Relaxed structures from a DFT study of the reaction P(SiH3)3(g) → P(SiH3)2* + SiH3* (dissociative adsorption; the two halves go to facing atoms of two dimer rows) at whichever two nearby dimer atoms give the lowest path (bare Ge and bare Ge) on clean Ge(001)-2×1

They can include metastable forms and reference structures, such as a clean host or a free molecule. Learned potentials proposed many of the starting structures, and made any amorphous part.

A slab (Ge112H41PSi3), relaxed in r2SCAN+rVV10 with the first 64 atoms held:
157
Lattice="16.001 0 0 0 16.001 0 0 0 27.5" pbc="T T F"
H 2 0.829 6
H 6 0.829 6
H 10.001 0.829 6
H 14.001 0.829 6
H 2 3.171 6
H 6 3.171 6
H 10.001 3.171 6
H 14.001 3.171 6
H 2 4.829 6
H 6 4.829 6
H 10.001 4.829 6
H 14.001 4.829 6
H 2 7.171 6
H 6 7.171 6
H 10.001 7.171 6
H 14.001 7.171 6
H 2 8.83 6
H 6 8.83 6
H 10.001 8.83 6
H 14.001 8.83 6
H 2 11.172 6
H 6 11.172 6
H 10.001 11.172 6
H 14.001 11.172 6
H 2 12.83 6
H 6 12.83 6
H 10.001 12.83 6
H 14.001 12.83 6
H 2 15.172 6
H 6 15.172 6
H 10.001 15.172 6
H 14.001 15.172 6
Ge 2 2 7
Ge 6 2 7
Ge 10.001 2 7
Ge 14.001 2 7
Ge 2 6 7
Ge 6 6 7
Ge 10.001 6 7
Ge 14.001 6 7
Ge 2 10.001 7
Ge 6 10.001 7
Ge 10.001 10.001 7
Ge 14.001 10.001 7
Ge 2 14.001 7
Ge 6 14.001 7
Ge 10.001 14.001 7
Ge 14.001 14.001 7
Ge 0 2 8.414
Ge 4 2 8.414
Ge 8.001 2 8.414
Ge 12.001 2 8.414
Ge 0 6 8.414
Ge 4 6 8.414
Ge 8.001 6 8.414
Ge 12.001 6 8.414
Ge 0 10.001 8.414
Ge 4 10.001 8.414
Ge 8.001 10.001 8.414
Ge 12.001 10.001 8.414
Ge 0 14.001 8.414
Ge 4 14.001 8.414
Ge 8.001 14.001 8.414
Ge 12.001 14.001 8.414
Ge 4.067 -0.001 9.825
Ge 7.985 0.002 9.823
Ge 12.056 0 9.825
Ge 15.987 0 9.824
Ge 4.012 4 9.825
Ge 7.937 4 9.823
Ge 12.011 4 9.824
Ge 15.936 4.001 9.824
Ge 4.067 8.001 9.825
Ge 7.984 7.998 9.823
Ge 12.056 8 9.825
Ge 15.987 8.001 9.824
Ge 4.02 12.001 9.821
Ge 7.942 12.001 9.822
Ge 12.012 12 9.822
Ge 15.938 12.001 9.822
Ge 2.034 0.003 11.142
Ge 1.966 4.001 11.145
Ge 9.968 3.998 11.146
Ge 2.034 7.999 11.142
Ge 10.022 8.003 11.147
Ge 1.973 12.001 11.134
Ge 9.971 11.999 11.144
Ge 10.022 15.997 11.148
Ge 14.028 0.001 11.324
Ge 5.97 4 11.328
Ge 13.968 4 11.329
Ge 6.034 8.005 11.336
Ge 14.028 8 11.325
Ge 5.976 12.001 11.328
Ge 13.971 12.001 11.326
Ge 6.035 15.996 11.336
Ge 2 2 12.536
Ge 9.999 2 12.536
Ge 1.999 6.002 12.535
Ge 9.999 5.999 12.532
Ge 2.011 10.004 12.524
Ge 10.013 9.998 12.526
Ge 2.012 13.998 12.523
Ge 10.014 14 12.523
Ge 6.004 2.001 12.789
Ge 13.999 1.998 12.787
Ge 6.004 6 12.791
Ge 13.999 6.002 12.789
Ge 6.023 10.01 12.799
Ge 13.995 9.998 12.782
Ge 6.024 13.992 12.799
Ge 13.995 14.004 12.784
Ge 3.917 1.875 14.128
Ge 11.915 1.874 14.129
Ge 0.082 2.126 14.128
Ge 8.087 2.135 14.134
Ge 0.083 5.87 14.129
Ge 8.09 5.87 14.13
Ge 3.916 6.13 14.127
Ge 11.914 6.13 14.127
Ge 3.921 9.876 14.124
Ge 11.893 9.889 14.087
Ge 0.089 10.123 14.102
Ge 8.116 10.157 14.138
Ge 8.12 13.848 14.135
Ge 0.09 13.875 14.103
Ge 3.921 14.13 14.124
Ge 11.892 14.114 14.086
Ge 3.015 4.002 14.918
Ge 11.014 4.002 14.922
Ge 0.987 8 14.91
Ge 8.986 8.008 14.891
Ge 3.018 12.003 14.925
Ge 0.987 15.998 14.911
Ge 8.986 15.998 14.89
Ge 11.195 12.001 15.159
Ge 3.375 0 15.734
Ge 0.624 3.998 15.739
Ge 8.625 4.003 15.745
Ge 3.375 8.005 15.733
Ge 11.363 8.021 15.699
Ge 0.609 11.999 15.703
Ge 11.361 15.982 15.697
Ge 8.663 12.003 15.79
H 14.181 9.579 16.51
H 14.186 14.414 16.509
P 12.408 12 17.285
Si 13.702 10.192 17.768
Si 13.701 13.808 17.768
H 12.851 9.262 18.545
H 12.847 14.742 18.535
H 14.829 10.681 18.596
H 14.823 13.322 18.603
H 10.112 10.777 18.869
H 10.123 13.234 18.874
Si 10.931 12.002 18.99
H 11.694 11.995 20.264

A slab (Ge112H41PSi3), relaxed in r2SCAN+rVV10 with the first 64 atoms held:
157
Lattice="16.001 0 0 0 16.001 0 0 0 27.5" pbc="T T F"
H 2 0.829 6
H 6 0.829 6
H 10.001 0.829 6
H 14.001 0.829 6
H 2 3.171 6
H 6 3.171 6
H 10.001 3.171 6
H 14.001 3.171 6
H 2 4.829 6
H 6 4.829 6
H 10.001 4.829 6
H 14.001 4.829 6
H 2 7.171 6
H 6 7.171 6
H 10.001 7.171 6
H 14.001 7.171 6
H 2 8.83 6
H 6 8.83 6
H 10.001 8.83 6
H 14.001 8.83 6
H 2 11.172 6
H 6 11.172 6
H 10.001 11.172 6
H 14.001 11.172 6
H 2 12.83 6
H 6 12.83 6
H 10.001 12.83 6
H 14.001 12.83 6
H 2 15.172 6
H 6 15.172 6
H 10.001 15.172 6
H 14.001 15.172 6
Ge 2 2 7
Ge 6 2 7
Ge 10.001 2 7
Ge 14.001 2 7
Ge 2 6 7
Ge 6 6 7
Ge 10.001 6 7
Ge 14.001 6 7
Ge 2 10.001 7
Ge 6 10.001 7
Ge 10.001 10.001 7
Ge 14.001 10.001 7
Ge 2 14.001 7
Ge 6 14.001 7
Ge 10.001 14.001 7
Ge 14.001 14.001 7
Ge 0 2 8.414
Ge 4 2 8.414
Ge 8.001 2 8.414
Ge 12.001 2 8.414
Ge 0 6 8.414
Ge 4 6 8.414
Ge 8.001 6 8.414
Ge 12.001 6 8.414
Ge 0 10.001 8.414
Ge 4 10.001 8.414
Ge 8.001 10.001 8.414
Ge 12.001 10.001 8.414
Ge 0 14.001 8.414
Ge 4 14.001 8.414
Ge 8.001 14.001 8.414
Ge 12.001 14.001 8.414
Ge 4.063 0 9.821
Ge 7.987 0 9.822
Ge 12.063 -0.001 9.821
Ge 15.986 0 9.826
Ge 4.021 4.003 9.83
Ge 7.942 4.002 9.827
Ge 12.01 3.997 9.819
Ge 15.939 3.999 9.82
Ge 4.068 8 9.826
Ge 7.99 8.001 9.828
Ge 12.056 8 9.823
Ge 15.982 8.001 9.822
Ge 4.02 11.998 9.829
Ge 7.942 12 9.827
Ge 12.009 12.004 9.818
Ge 15.936 12.003 9.819
Ge 2.033 0.002 11.143
Ge 10.032 -0.001 11.141
Ge 1.968 4.003 11.143
Ge 9.974 4.007 11.149
Ge 2.03 8.001 11.136
Ge 1.966 12.002 11.138
Ge 9.975 11.992 11.148
Ge 10.032 8 11.155
Ge 6.028 0.001 11.325
Ge 14.027 -0.001 11.329
Ge 5.978 4.014 11.343
Ge 13.967 3.992 11.314
Ge 6.033 8 11.338
Ge 14.024 8.001 11.322
Ge 5.978 11.988 11.341
Ge 13.965 12.009 11.314
Ge 1.998 2.003 12.534
Ge 10.003 1.997 12.527
Ge 1.991 6.007 12.532
Ge 9.98 5.997 12.538
Ge 1.984 10 12.524
Ge 9.982 10.004 12.538
Ge 1.995 14 12.531
Ge 9.997 14 12.526
Ge 5.998 2.002 12.785
Ge 13.991 1.999 12.784
Ge 6.018 6.013 12.823
Ge 13.979 5.987 12.765
Ge 6.018 9.988 12.816
Ge 13.973 10.014 12.766
Ge 5.994 14.002 12.783
Ge 13.988 14 12.788
Ge 3.914 1.874 14.128
Ge 11.908 1.865 14.129
Ge 0.077 2.128 14.121
Ge 8.086 2.118 14.115
Ge 0.056 5.852 14.104
Ge 8.128 5.903 14.147
Ge 3.902 6.131 14.129
Ge 11.91 6.13 14.108
Ge 3.897 9.88 14.111
Ge 11.908 9.864 14.118
Ge 8.128 10.086 14.14
Ge 0.052 10.152 14.1
Ge 0.076 13.874 14.121
Ge 8.078 13.873 14.114
Ge 3.911 14.133 14.126
Ge 11.9 14.123 14.129
Ge 0.979 0 14.91
Ge 3.005 4.001 14.915
Ge 11.013 4.001 14.894
Ge 0.884 8.004 14.878
Ge 3.004 12.006 14.91
Ge 11.001 11.991 14.906
Ge 8.983 15.995 14.913
Ge 8.962 7.993 15.206
Ge 3.369 0.002 15.737
Ge 0.61 4 15.733
Ge 8.632 3.988 15.703
Ge 3.259 8.015 15.679
Ge 11.468 7.99 15.741
Ge 0.61 12.001 15.732
Ge 8.606 12.001 15.707
Ge 11.373 15.996 15.74
H 5.799 6.952 16.542
H 5.794 9.467 16.573
Si 5.974 8.201 17.315
P 8.238 8.083 17.504
H 10.317 10.325 17.806
H 9.976 5.696 18.387
H 7.554 5.289 18.528
H 5.317 8.182 18.64
Si 9.236 9.768 18.644
Si 8.655 6.248 18.755
H 8.216 10.78 18.996
H 9.802 9.156 19.871
H 8.659 6.704 20.167

A slab (Ge112H41PSi3), relaxed in r2SCAN+rVV10 with the first 64 atoms held:
157
Lattice="16.001 0 0 0 16.001 0 0 0 27.5" pbc="T T F"
H 2 0.829 6
H 6 0.829 6
H 10.001 0.829 6
H 14.001 0.829 6
H 2 3.171 6
H 6 3.171 6
H 10.001 3.171 6
H 14.001 3.171 6
H 2 4.829 6
H 6 4.829 6
H 10.001 4.829 6
H 14.001 4.829 6
H 2 7.171 6
H 6 7.171 6
H 10.001 7.171 6
H 14.001 7.171 6
H 2 8.83 6
H 6 8.83 6
H 10.001 8.83 6
H 14.001 8.83 6
H 2 11.172 6
H 6 11.172 6
H 10.001 11.172 6
H 14.001 11.172 6
H 2 12.83 6
H 6 12.83 6
H 10.001 12.83 6
H 14.001 12.83 6
H 2 15.172 6
H 6 15.172 6
H 10.001 15.172 6
H 14.001 15.172 6
Ge 2 2 7
Ge 6 2 7
Ge 10.001 2 7
Ge 14.001 2 7
Ge 2 6 7
Ge 6 6 7
Ge 10.001 6 7
Ge 14.001 6 7
Ge 2 10.001 7
Ge 6 10.001 7
Ge 10.001 10.001 7
Ge 14.001 10.001 7
Ge 2 14.001 7
Ge 6 14.001 7
Ge 10.001 14.001 7
Ge 14.001 14.001 7
Ge 0 2 8.414
Ge 4 2 8.414
Ge 8.001 2 8.414
Ge 12.001 2 8.414
Ge 0 6 8.414
Ge 4 6 8.414
Ge 8.001 6 8.414
Ge 12.001 6 8.414
Ge 0 10.001 8.414
Ge 4 10.001 8.414
Ge 8.001 10.001 8.414
Ge 12.001 10.001 8.414
Ge 0 14.001 8.414
Ge 4 14.001 8.414
Ge 8.001 14.001 8.414
Ge 12.001 14.001 8.414
Ge 4.058 0.001 9.82
Ge 7.994 0.002 9.824
Ge 12.059 0.001 9.826
Ge 15.973 0.001 9.825
Ge 4.018 4 9.829
Ge 7.941 4 9.825
Ge 12.013 3.999 9.826
Ge 15.937 4 9.825
Ge 4.06 7.999 9.821
Ge 7.993 7.998 9.822
Ge 12.06 7.999 9.826
Ge 15.978 8.002 9.828
Ge 4.009 12 9.824
Ge 7.956 12 9.816
Ge 12.023 12 9.821
Ge 15.929 12 9.824
Ge 2.023 0.007 11.133
Ge 1.969 4.001 11.145
Ge 2.029 8.002 11.141
Ge 1.962 11.999 11.141
Ge 9.98 11.997 11.138
Ge 9.969 3.998 11.151
Ge 10.03 8.002 11.153
Ge 10.03 15.997 11.156
Ge 6.031 0.009 11.317
Ge 5.978 3.998 11.336
Ge 13.971 3.999 11.333
Ge 6.032 7.988 11.317
Ge 14.023 8.013 11.341
Ge 5.984 11.998 11.306
Ge 13.972 12 11.342
Ge 14.021 15.986 11.341
Ge 2.004 1.999 12.534
Ge 10.012 2 12.544
Ge 2.002 6.003 12.531
Ge 10.011 5.998 12.539
Ge 1.996 9.999 12.536
Ge 10.072 10.003 12.52
Ge 1.984 14.009 12.514
Ge 10.073 13.991 12.518
Ge 6.011 1.995 12.799
Ge 14.002 1.995 12.789
Ge 6.01 6 12.798
Ge 14 6.003 12.79
Ge 5.985 9.998 12.76
Ge 13.958 10.003 12.817
Ge 5.981 13.999 12.758
Ge 13.957 13.996 12.818
Ge 8.102 10.005 14.046
Ge 8.104 14 14.042
Ge 3.919 1.864 14.13
Ge 11.926 1.867 14.144
Ge 0.09 2.122 14.127
Ge 8.098 2.145 14.144
Ge 0.088 5.872 14.125
Ge 8.099 5.856 14.139
Ge 3.916 6.122 14.125
Ge 11.921 6.136 14.141
Ge 3.918 9.865 14.129
Ge 0.071 10.131 14.12
Ge 0.073 13.868 14.114
Ge 3.895 14.124 14.093
Ge 11.878 10.039 14.174
Ge 11.876 13.956 14.174
Ge 9.079 0.052 14.925
Ge 3.015 3.993 14.915
Ge 11.029 4.001 14.927
Ge 0.977 8.006 14.915
Ge 9.079 7.95 14.925
Ge 3.006 11.994 14.899
Ge 0.98 15.989 14.917
Ge 9.023 12.002 15.177
Ge 0.626 3.997 15.735
Ge 3.375 7.992 15.735
Ge 11.444 8.059 15.703
Ge 0.624 12.001 15.728
Ge 11.519 11.997 15.723
Ge 11.443 15.941 15.697
Ge 3.383 15.981 15.725
Ge 8.633 4.002 15.758
H 5.168 13 16.693
H 5.895 9.84 16.804
H 6.781 14.818 17.086
P 7.934 12.008 17.347
Si 6.26 13.513 17.554
H 8.022 8.986 17.692
Si 6.968 10.021 17.809
H 10.131 13.683 18.622
Si 9.429 12.436 18.99
H 5.848 13.568 18.977
H 10.331 11.271 19.089
H 6.419 10.066 19.186
H 8.649 12.611 20.24

A slab (Ge112H41PSi3), relaxed in r2SCAN+rVV10 with the first 64 atoms held:
157
Lattice="16.001 0 0 0 16.001 0 0 0 27.5" pbc="T T F"
H 2 0.829 6
H 6 0.829 6
H 10.001 0.829 6
H 14.001 0.829 6
H 2 3.171 6
H 6 3.171 6
H 10.001 3.171 6
H 14.001 3.171 6
H 2 4.829 6
H 6 4.829 6
H 10.001 4.829 6
H 14.001 4.829 6
H 2 7.171 6
H 6 7.171 6
H 10.001 7.171 6
H 14.001 7.171 6
H 2 8.83 6
H 6 8.83 6
H 10.001 8.83 6
H 14.001 8.83 6
H 2 11.172 6
H 6 11.172 6
H 10.001 11.172 6
H 14.001 11.172 6
H 2 12.83 6
H 6 12.83 6
H 10.001 12.83 6
H 14.001 12.83 6
H 2 15.172 6
H 6 15.172 6
H 10.001 15.172 6
H 14.001 15.172 6
Ge 2 2 7
Ge 6 2 7
Ge 10.001 2 7
Ge 14.001 2 7
Ge 2 6 7
Ge 6 6 7
Ge 10.001 6 7
Ge 14.001 6 7
Ge 2 10.001 7
Ge 6 10.001 7
Ge 10.001 10.001 7
Ge 14.001 10.001 7
Ge 2 14.001 7
Ge 6 14.001 7
Ge 10.001 14.001 7
Ge 14.001 14.001 7
Ge 0 2 8.414
Ge 4 2 8.414
Ge 8.001 2 8.414
Ge 12.001 2 8.414
Ge 0 6 8.414
Ge 4 6 8.414
Ge 8.001 6 8.414
Ge 12.001 6 8.414
Ge 0 10.001 8.414
Ge 4 10.001 8.414
Ge 8.001 10.001 8.414
Ge 12.001 10.001 8.414
Ge 0 14.001 8.414
Ge 4 14.001 8.414
Ge 8.001 14.001 8.414
Ge 12.001 14.001 8.414
Ge 4.046 0 9.815
Ge 7.964 0 9.817
Ge 12.039 0.003 9.827
Ge 15.965 0.002 9.83
Ge 4.032 4 9.832
Ge 7.967 4 9.833
Ge 12.042 4 9.816
Ge 15.956 4 9.816
Ge 4.047 8.002 9.818
Ge 7.963 8 9.818
Ge 12.034 7.998 9.831
Ge 15.969 8.001 9.833
Ge 4.033 12 9.833
Ge 7.969 12.002 9.833
Ge 12.036 12 9.816
Ge 15.952 12 9.814
Ge 2.016 0.006 11.137
Ge 9.996 0 11.14
Ge 1.981 4.003 11.145
Ge 10.017 4 11.147
Ge 2.02 8.004 11.145
Ge 9.989 8.007 11.149
Ge 1.977 12 11.138
Ge 10.016 12.001 11.153
Ge 5.998 4.001 11.34
Ge 13.998 4 11.318
Ge 6.005 8.005 11.321
Ge 14 8 11.338
Ge 6.001 11.999 11.341
Ge 13.994 11.999 11.315
Ge 6.004 15.997 11.317
Ge 13.999 15.998 11.34
Ge 1.997 2.002 12.535
Ge 9.997 1.997 12.532
Ge 2 6.004 12.534
Ge 10.003 6.001 12.532
Ge 1.994 10.004 12.537
Ge 9.974 9.998 12.537
Ge 1.986 14.005 12.517
Ge 9.996 14.013 12.524
Ge 5.995 1.992 12.786
Ge 13.992 2.006 12.788
Ge 5.997 6.008 12.789
Ge 13.998 5.993 12.79
Ge 6.008 9.996 12.8
Ge 13.985 10.005 12.786
Ge 6.005 14.005 12.791
Ge 13.982 13.99 12.788
Ge 3.911 1.867 14.128
Ge 8.078 1.867 14.123
Ge 0.077 2.135 14.123
Ge 11.905 2.123 14.13
Ge 0.085 5.869 14.125
Ge 11.913 5.859 14.131
Ge 3.912 6.133 14.129
Ge 8.084 6.128 14.122
Ge 3.915 9.869 14.125
Ge 8.103 9.884 14.127
Ge 0.074 10.133 14.126
Ge 11.895 10.133 14.116
Ge 11.9 13.845 14.132
Ge 0.076 13.865 14.116
Ge 3.897 14.131 14.097
Ge 8.119 14.119 14.087
Ge 3.017 3.999 14.915
Ge 8.978 3.997 14.914
Ge 0.975 8.003 14.915
Ge 11.017 7.996 14.896
Ge 3.011 12 14.905
Ge 0.962 15.999 14.903
Ge 11.016 15.987 14.904
Ge 8.872 12.006 15.141
Ge 0.625 4 15.739
Ge 11.368 3.993 15.741
Ge 3.368 8.005 15.739
Ge 8.636 7.997 15.714
Ge 0.618 12.003 15.738
Ge 3.35 15.989 15.722
Ge 8.621 15.988 15.704
Ge 11.381 11.977 15.754
H 5.948 14.319 16.469
H 4.989 12.155 17.103
P 8.006 12.268 17.383
Si 5.958 13.224 17.46
H 10.374 14.23 17.723
H 6.719 9.592 18.108
Si 9.399 13.571 18.615
H 9.109 9.746 18.701
Si 7.799 10.426 18.675
H 5.71 13.717 18.835
H 8.567 14.554 19.349
H 10.079 12.66 19.568
H 7.432 10.907 20.032

A slab (Ge112H43PSi3), relaxed in r2SCAN+rVV10 with the first 64 atoms held:
159
Lattice="16.001 0 0 0 16.001 0 0 0 27.5" pbc="T T F"
H 2 0.829 6
H 6 0.829 6
H 10.001 0.829 6
H 14.001 0.829 6
H 2 3.171 6
H 6 3.171 6
H 10.001 3.171 6
H 14.001 3.171 6
H 2 4.829 6
H 6 4.829 6
H 10.001 4.829 6
H 14.001 4.829 6
H 2 7.171 6
H 6 7.171 6
H 10.001 7.171 6
H 14.001 7.171 6
H 2 8.83 6
H 6 8.83 6
H 10.001 8.83 6
H 14.001 8.83 6
H 2 11.172 6
H 6 11.172 6
H 10.001 11.172 6
H 14.001 11.172 6
H 2 12.83 6
H 6 12.83 6
H 10.001 12.83 6
H 14.001 12.83 6
H 2 15.172 6
H 6 15.172 6
H 10.001 15.172 6
H 14.001 15.172 6
Ge 2 2 7
Ge 6 2 7
Ge 10.001 2 7
Ge 14.001 2 7
Ge 2 6 7
Ge 6 6 7
Ge 10.001 6 7
Ge 14.001 6 7
Ge 2 10.001 7
Ge 6 10.001 7
Ge 10.001 10.001 7
Ge 14.001 10.001 7
Ge 2 14.001 7
Ge 6 14.001 7
Ge 10.001 14.001 7
Ge 14.001 14.001 7
Ge 0 2 8.414
Ge 4 2 8.414
Ge 8.001 2 8.414
Ge 12.001 2 8.414
Ge 0 6 8.414
Ge 4 6 8.414
Ge 8.001 6 8.414
Ge 12.001 6 8.414
Ge 0 10.001 8.414
Ge 4 10.001 8.414
Ge 8.001 10.001 8.414
Ge 12.001 10.001 8.414
Ge 0 14.001 8.414
Ge 4 14.001 8.414
Ge 8.001 14.001 8.414
Ge 12.001 14.001 8.414
Ge 4.057 -0.001 9.822
Ge 7.986 0.001 9.829
Ge 12.064 0.001 9.823
Ge 15.988 0.001 9.828
Ge 4.019 3.998 9.822
Ge 7.945 4 9.824
Ge 12.022 3.996 9.818
Ge 15.95 3.999 9.823
Ge 4.052 8.001 9.824
Ge 7.98 8.001 9.824
Ge 12.051 8.002 9.824
Ge 15.983 8 9.823
Ge 4.019 12.002 9.823
Ge 7.941 12.002 9.825
Ge 12.012 12.001 9.825
Ge 15.944 12.005 9.819
Ge 10.037 0.002 11.148
Ge 1.982 4.003 11.145
Ge 9.984 4 11.137
Ge 2.023 7.999 11.146
Ge 10.021 8.003 11.147
Ge 1.976 12.002 11.139
Ge 2.031 0.002 11.154
Ge 9.969 11.989 11.151
Ge 6.019 -0.001 11.327
Ge 14.027 0.003 11.334
Ge 5.974 4.004 11.328
Ge 13.979 3.998 11.321
Ge 6.019 8.002 11.33
Ge 14.019 8 11.324
Ge 5.974 11.994 11.333
Ge 13.974 12.006 11.319
Ge 1.989 2.005 12.54
Ge 9.992 2.006 12.537
Ge 1.971 5.994 12.522
Ge 9.978 5.991 12.506
Ge 1.95 10.01 12.507
Ge 9.943 9.998 12.538
Ge 1.989 13.998 12.536
Ge 9.996 13.998 12.529
Ge 5.983 1.999 12.783
Ge 13.994 2.006 12.793
Ge 6.03 6.003 12.794
Ge 14.032 5.992 12.78
Ge 6.022 9.997 12.805
Ge 14.028 10.01 12.773
Ge 5.985 14 12.788
Ge 13.995 14.001 12.791
Ge 3.903 1.867 14.136
Ge 11.906 1.87 14.137
Ge 0.076 2.134 14.138
Ge 8.064 2.125 14.116
Ge 0.118 5.905 14.118
Ge 8.135 5.903 14.108
Ge 3.908 6.044 14.085
Ge 11.914 6.023 14.065
Ge 3.884 9.968 14.06
Ge 11.91 9.989 14.053
Ge 0.109 10.096 14.118
Ge 0.076 13.872 14.134
Ge 8.076 13.881 14.112
Ge 3.902 14.143 14.137
Ge 11.908 14.149 14.132
Ge 8.104 10.084 14.175
Ge 0.976 0.002 14.919
Ge 8.972 0.004 14.907
Ge 2.958 3.966 14.945
Ge 10.948 3.958 14.949
Ge 2.946 12.045 14.934
Ge 10.957 12.055 14.933
Ge 0.663 8 15.275
Ge 8.701 7.971 15.336
Ge 11.206 8.014 15.318
Ge 3.161 8.011 15.368
Ge 3.367 0.005 15.749
Ge 11.362 0.006 15.744
Ge 0.572 4.023 15.74
Ge 8.547 4.001 15.723
Ge 0.564 11.983 15.738
Ge 8.578 12.02 15.735
H 0.189 8.001 16.742
H 11.808 8.035 16.733
H 10.404 5.796 17.364
P 7.846 7.586 17.485
Si 3.897 8.14 17.633
H 5.004 9.119 17.758
H 4.327 6.81 18.126
H 9.693 10.013 18.247
H 7.319 10.505 18.306
Si 9.552 6.43 18.404
H 2.744 8.615 18.441
Si 8.349 9.477 18.587
H 10.421 7.319 19.222
H 8.998 5.371 19.281
H 8.314 9.149 20.036

A slab (Ge112H41PSi3), relaxed in r2SCAN+rVV10 with the first 64 atoms held:
157
Lattice="16.001 0 0 0 16.001 0 0 0 27.5" pbc="T T F"
H 2 0.829 6
H 6 0.829 6
H 10.001 0.829 6
H 14.001 0.829 6
H 2 3.171 6
H 6 3.171 6
H 10.001 3.171 6
H 14.001 3.171 6
H 2 4.829 6
H 6 4.829 6
H 10.001 4.829 6
H 14.001 4.829 6
H 2 7.171 6
H 6 7.171 6
H 10.001 7.171 6
H 14.001 7.171 6
H 2 8.83 6
H 6 8.83 6
H 10.001 8.83 6
H 14.001 8.83 6
H 2 11.172 6
H 6 11.172 6
H 10.001 11.172 6
H 14.001 11.172 6
H 2 12.83 6
H 6 12.83 6
H 10.001 12.83 6
H 14.001 12.83 6
H 2 15.172 6
H 6 15.172 6
H 10.001 15.172 6
H 14.001 15.172 6
Ge 2 2 7
Ge 6 2 7
Ge 10.001 2 7
Ge 14.001 2 7
Ge 2 6 7
Ge 6 6 7
Ge 10.001 6 7
Ge 14.001 6 7
Ge 2 10.001 7
Ge 6 10.001 7
Ge 10.001 10.001 7
Ge 14.001 10.001 7
Ge 2 14.001 7
Ge 6 14.001 7
Ge 10.001 14.001 7
Ge 14.001 14.001 7
Ge 0 2 8.414
Ge 4 2 8.414
Ge 8.001 2 8.414
Ge 12.001 2 8.414
Ge 0 6 8.414
Ge 4 6 8.414
Ge 8.001 6 8.414
Ge 12.001 6 8.414
Ge 0 10.001 8.414
Ge 4 10.001 8.414
Ge 8.001 10.001 8.414
Ge 12.001 10.001 8.414
Ge 0 14.001 8.414
Ge 4 14.001 8.414
Ge 8.001 14.001 8.414
Ge 12.001 14.001 8.414
Ge 4.058 0 9.82
Ge 7.985 0.001 9.827
Ge 12.064 0.001 9.821
Ge 15.988 0.001 9.826
Ge 4.017 3.998 9.82
Ge 7.945 4 9.823
Ge 12.019 3.996 9.818
Ge 15.952 3.999 9.824
Ge 4.051 8.001 9.827
Ge 7.98 8.001 9.827
Ge 12.051 8.002 9.825
Ge 15.983 8 9.824
Ge 4.018 12.002 9.822
Ge 7.944 12.001 9.825
Ge 12.011 12 9.826
Ge 15.948 12.004 9.821
Ge 2.032 0.002 11.149
Ge 10.035 0 11.142
Ge 9.982 3.998 11.141
Ge 1.977 12.001 11.145
Ge 1.982 4.005 11.151
Ge 2.021 8.001 11.154
Ge 10.021 8.002 11.152
Ge 9.972 11.985 11.159
Ge 6.019 0 11.325
Ge 14.027 0.003 11.329
Ge 5.972 4.001 11.323
Ge 13.978 3.994 11.317
Ge 6.017 8.002 11.333
Ge 14.019 8.001 11.325
Ge 5.974 11.999 11.328
Ge 13.975 12.01 11.316
Ge 1.992 2.002 12.536
Ge 9.992 2.001 12.534
Ge 1.976 6.002 12.536
Ge 9.964 5.995 12.517
Ge 1.959 10.005 12.524
Ge 1.993 14 12.534
Ge 9.998 14 12.527
Ge 9.935 9.987 12.556
Ge 5.985 2 12.782
Ge 13.993 2.003 12.789
Ge 6.025 5.996 12.789
Ge 14.029 5.99 12.774
Ge 6.019 10.004 12.799
Ge 14.029 10.013 12.771
Ge 5.986 14.002 12.785
Ge 13.995 14.004 12.788
Ge 3.905 1.863 14.133
Ge 11.906 1.87 14.132
Ge 0.077 2.127 14.128
Ge 8.066 2.131 14.117
Ge 0.103 5.899 14.12
Ge 8.118 5.898 14.113
Ge 3.917 6.04 14.096
Ge 11.923 6.035 14.071
Ge 3.896 9.97 14.075
Ge 11.924 9.985 14.07
Ge 0.098 10.099 14.124
Ge 0.078 13.874 14.127
Ge 8.077 13.885 14.107
Ge 3.904 14.144 14.135
Ge 11.91 14.156 14.128
Ge 8.086 10.096 14.181
Ge 0.978 0 14.914
Ge 8.973 0.008 14.904
Ge 2.957 3.961 14.937
Ge 10.953 3.965 14.933
Ge 2.952 12.047 14.932
Ge 10.963 12.058 14.921
Ge 0.646 7.997 15.289
Ge 8.664 7.976 15.332
Ge 11.2 8.014 15.346
Ge 3.153 8.009 15.368
Ge 3.368 0.004 15.749
Ge 11.362 0.01 15.743
Ge 0.572 4.01 15.73
Ge 8.555 4.002 15.728
Ge 0.568 11.991 15.732
Ge 8.583 12.032 15.732
H 10.397 5.791 17.359
P 7.849 7.576 17.493
Si 3.884 8.166 17.631
H 5.057 9.067 17.734
H 4.215 6.829 18.183
H 9.566 10.114 18.167
H 7.171 10.484 18.276
Si 9.684 6.61 18.374
H 2.764 8.755 18.411
Si 8.26 9.516 18.548
H 10.641 7.623 18.896
H 9.269 5.729 19.495
H 8.284 9.212 20.004
